Sn2SiGe2 (space group C2/m), (010) surface, 3.8 Å film
functional: WC
work function: 4.52 eV

(001)-oriented Ni4Al surface (space group I4/m), film thickness 5.3 Å
functional: HISS
work function: 4.69 eV